DFT results

At the r2SCAN+rVV10 on rescaled rev-vdW-DF2 geometries level, P in place of one Si atom in the top plane of the Si-terminated MnP-type RhSi(011) surface (indexed with b < a < c) (remark: the same calculation in rev-vdW-DF2 missed its lab check on pure metals) shows a substitution energy (P taken from gaseous PH3 minus 3/2 H2, Si returned to solid Si) of -0.25 eV and a segregation energy (from the like site 4.2 Å deep, negative if this site is favored) of -0.22 eV.
At the RPBE on rescaled rev-vdW-DF2 geometries level, Mo_Al in Al3Ti(110) (Al termination, depth 1.1 Å) (remark: the same calculation in rev-vdW-DF2 missed its lab check on pure metals) shows a substitution energy (Mo taken from solid Mo, Al returned to solid Al) of 0.57 eV and a segregation energy (from the like site 4.0 Å deep, negative if this site is favored) of -0.21 eV.
According to BEEF-vdW on rescaled rev-vdW-DF2 geometries, I substituting for one Si atom at a depth of 5.4 Å in Sc-terminated ScSi(010) (axes c < a < b) (remark: the same calculation in rev-vdW-DF2 missed its lab check on pure metals) has a substitution energy (I taken from gaseous HI minus ½ H2, Si returned to solid Si) of 2.37 eV.
According to PBEsol on r2SCAN geometries, substitutional Mo on the Ta site in amorphous Ir45Ta55 (mean across local environments, one per site) (remark: not checked against measurements; a learned potential made the glass; only 2 sites gave a value) has a substitution energy (against bulk Mo and bulk Ta) of 0.16 eV.
According to BEEF-vdW on rescaled rev-vdW-DF2 geometries, B substituting for one Pt atom at a depth of 1.0 Å in Si-terminated PtSi(011) (indexed with b < a < c) (remark: the same calculation in rev-vdW-DF2 missed its lab check on pure metals; a host atom moved far off its site) has a substitution energy (B taken from gaseous BH3 minus 3/2 H2, Pt returned to solid Pt) of 1.43 eV and a segregation energy (from the like site 4.0 Å deep, negative if this site is favored) of -0.12 eV.
At the BEEF-vdW on rescaled rev-vdW-DF2 geometries level, tin incorporated at one lattice site of the silicon plane that terminates the (112) surface of tetragonal WSi2 (remark: the same calculation in rev-vdW-DF2 missed its lab check on pure metals) shows a substitution energy (Sn taken from solid α-Sn, Si returned to solid Si) of -0.57 eV and a segregation energy (from the like site 4.4 Å deep, negative if this site is favored) of -2.79 eV.
At the BEEF-vdW on rescaled rev-vdW-DF2 geometries level, Hf in place of one Ru atom 4.3 Å below the Al-terminated RuAl(100) surface (remark: the same calculation in rev-vdW-DF2 missed its lab check on pure metals) shows a substitution energy (Hf taken from solid Hf, Ru returned to solid Ru) of 0.18 eV.
According to r2SCAN+rVV10 on rescaled rev-vdW-DF2 geometries, Ni in place of one Mo atom in the top plane of the Mo(110) surface (remark: the same calculation in rev-vdW-DF2 missed its lab check on pure metals) has a substitution energy (Ni taken from ferromagnetic solid Ni, Mo returned to solid Mo) of 0.11 eV and a segregation energy (from the like site 4.4 Å deep, negative if this site is favored) of -0.90 eV.
According to r2SCAN+rVV10 on rescaled rev-vdW-DF2 geometries, O-doped Cu(111) (one substitutional dopant, site 2.1 Å below the surface) (O displaced from the lattice site after relaxation) (remark: the same calculation in rev-vdW-DF2 missed its lab check on pure metals) has a substitution energy (O taken from gaseous H2O minus H2, Cu returned to solid Cu) of 2.57 eV and a segregation energy (from the like site 4.1 Å deep, negative if this site is favored) of -0.09 eV.
According to rev-vdW-DF2, a single Ru_Si defect in the first atomic layer of Ni/Si-terminated NiSi(111) (lattice parameters b < a < c, Ru moves off the lattice site on relaxation) (remark: this method missed its lab check on pure metals; a whole plane shifted sideways, so it may depend on the slab's size; metastable, as a structure with a displaced host atom lies lower) has a substitution energy (Ru taken from solid Ru, Si returned to solid Si) of 1.90 eV and a segregation energy (from the like site 4.9 Å deep, negative if this site is favored) of -0.58 eV.
At the r2SCAN+rVV10 on rescaled rev-vdW-DF2 geometries level, Cu substituting for one Nb atom at a depth of 4.1 Å in Si-terminated NbSi2(10-12) (remark: the same calculation in rev-vdW-DF2 missed its lab check on pure metals) shows a substitution energy (Cu taken from solid Cu, Nb returned to solid Nb) of 3.64 eV.
According to r2SCAN+rVV10 on rescaled rev-vdW-DF2 geometries, a single Ni-for-Co substitution 3.8 Å under the mixed Co–Si termination of CoSi2(110) (remark: the same calculation in rev-vdW-DF2 missed its lab check on pure metals) has a substitution energy (Ni taken from ferromagnetic solid Ni, Co returned to ferromagnetic solid Co) of -0.17 eV.
According to r2SCAN+rVV10 on rescaled rev-vdW-DF2 geometries, Sn-doped Pd(100) (one substitutional dopant, site 3.9 Å below the surface) (remark: the same calculation in rev-vdW-DF2 missed its lab check on pure metals) has a substitution energy (Sn taken from solid α-Sn, Pd returned to solid Pd) of -2.37 eV.
At the rev-vdW-DF2 level, O in place of one Si atom 2.7 Å below the Si-terminated hexagonal MoSi2(10-11) surface (O displaced from the lattice site after relaxation) (remark: this method missed its lab check on pure metals; metastable, as the impurity lies lower away from the site) shows a substitution energy (O taken from gaseous H2O minus H2, Si returned to solid Si) of 2.10 eV and a segregation energy (from the like site 4.5 Å deep, negative if this site is favored) of -0.83 eV.
At the BEEF-vdW on rescaled rev-vdW-DF2 geometries level, Hf substituting for one Cu atom at a depth of 3.5 Å in Al-terminated θ-CuAl2(001) (remark: the same calculation in rev-vdW-DF2 missed its lab check on pure metals; a host atom moved far off its site; metastable, as a structure with a displaced host atom lies lower) shows a substitution energy (Hf taken from solid Hf, Cu returned to solid Cu) of 1.35 eV.
According to rev-vdW-DF2, the Al/Ir-terminated (110) face of IrAl with one germanium atom substituted at a top-layer aluminum site (remark: this method missed its lab check on pure metals) has a substitution energy (Ge taken from solid Ge, Al returned to solid Al) of 0.62 eV and a segregation energy (from the like site 4.4 Å deep, negative if this site is favored) of -1.49 eV.
At the rev-vdW-DF2 level, the CsCl-type RuSi(110) slab with one As-for-Ru substitution 4.2 Å below its Ru/Si-terminated surface (remark: this method missed its lab check on pure metals) shows a substitution energy (As taken from gaseous AsH3 minus 3/2 H2, Ru returned to solid Ru) of 3.45 eV.
At the r2SCAN+rVV10 on rescaled rev-vdW-DF2 geometries level, the Si-terminated C54 TiSi2(111) slab with Mo substituted at one Si site 4.4 Å below the surface (axes chosen so that a < b < c) (remark: the same calculation in rev-vdW-DF2 missed its lab check on pure metals; the clean surface is partly reconstructed) shows a substitution energy (Mo taken from solid Mo, Si returned to solid Si) of 1.67 eV.
According to r2SCAN+rVV10 on rescaled rev-vdW-DF2 geometries, As in place of one N atom 4.3 Å below the TiN(100) surface (remark: the same calculation in rev-vdW-DF2 missed its lab check on pure metals; run without spin, though it may be magnetic) has a substitution energy (As taken from gaseous AsH3 minus 3/2 H2, N returned to gaseous NH3 minus 3/2 H2) of 4.98 eV.
According to BEEF-vdW on rescaled rev-vdW-DF2 geometries, Ti-doped Al(111) (one substitutional dopant, site 4.7 Å below the surface) (remark: the same calculation in rev-vdW-DF2 missed its lab check on pure metals) has a substitution energy (Ti taken from solid Ti, Al returned to solid Al) of -1.26 eV.
According to BEEF-vdW on rescaled rev-vdW-DF2 geometries, Sn-doped Rh(110) (one substitutional dopant, site 1.2 Å below the surface) (remark: the same calculation in rev-vdW-DF2 missed its lab check on pure metals) has a substitution energy (Sn taken from solid α-Sn, Rh returned to solid Rh) of -1.24 eV.
At the RPBE on rescaled rev-vdW-DF2 geometries level, Br substituting for one Zr atom at a depth of 4.6 Å in Si-terminated ZrSi2(021) (axes c < a < b, Br relaxes off the site) (remark: the same calculation in rev-vdW-DF2 missed its lab check on pure metals; a host atom moved far off its site) shows a substitution energy (Br taken from gaseous HBr minus ½ H2, Zr returned to solid Zr) of 5.79 eV.
According to DFT (r2SCAN), Re on Ta's site in amorphous Ta2N (mean over sites) (remark: not checked against measurements; a learned potential made the glass) has a substitution energy (against bulk Re and bulk Ta) of 1.36 eV.
At the r2SCAN+rVV10 on rescaled rev-vdW-DF2 geometries level, the (110) face of tungsten with one hafnium atom incorporated substitutionally in its first atomic layer (remark: the same calculation in rev-vdW-DF2 missed its lab check on pure metals) shows a substitution energy (Hf taken from solid Hf, W returned to solid W) of -1.16 eV and a segregation energy (from the like site 4.4 Å deep, negative if this site is favored) of -0.87 eV.